DFT results

formula & system & theory & remark & result \\
\hline
CH3C-covered Rh(111) & slab cell with a surface area of 1.01 nm² & r2SCAN+rVV10//rev-vdW-DF2 & a forced packing, past saturation; the slab's lower magnetic state isn't used & mean formation energy per adsorbate (10.9 per nm², against CH4(g) and H2(g)) 1.80 eV; mean formation energy per adsorbate (11.9 per nm², against CH4(g) and H2(g)) 2.08 eV \\
ruthenium (0001) substrate carrying an adsorbed layer of atomic fluorine & slab cell with a surface area of 1.02 nm² & rev-vdW-DF2 & a forced packing, past saturation & mean formation energy per adsorbate (23.6 per nm², against F2(g)) -1.54 eV \\
acac-covered NiSi(111) with Ni/Si termination & 1.54 nm² cell, acac: acetylacetonate & r2SCAN+rVV10//rev-vdW-DF2 & not checked against measurements; a forced packing, past saturation & mean formation energy per adsorbate (3.2 per nm², against CH4(g), H2O(g) and H2(g)) 4.31 eV \\
an adlayer of atomic H on Mo(110) & 1.12 nm² cell & optB88-vdW//rev-vdW-DF2 & at best metastable in rev-vdW-DF2 & mean formation energy per adsorbate (22.3 per nm², against H2(g)) -0.39 eV; mean formation energy per adsorbate (23.2 per nm², against H2(g)) -0.36 eV \\
adlayer of TiCp on Si-terminated C54-TiSi2(111) & slab cell with a surface area of 1.82 nm² & rev-vdW-DF2 & not checked against measurements & mean formation energy per adsorbate (0.6 per nm², against Ti(s), CH4(g) and H2(g)) 3.09 eV; mean formation energy per adsorbate (1.1 per nm², against Ti(s), CH4(g) and H2(g)) 3.08 eV; mean formation energy per adsorbate (1.7 per nm², against Ti(s), CH4(g) and H2(g)) 3.08 eV; mean formation energy per adsorbate (2.2 per nm², against Ti(s), CH4(g) and H2(g)) 3.08 eV; mean formation energy per adsorbate (2.8 per nm², against Ti(s), CH4(g) and H2(g)) 3.29 eV; mean formation energy per adsorbate (3.3 per nm², against Ti(s), CH4(g) and H2(g)) 3.50 eV \\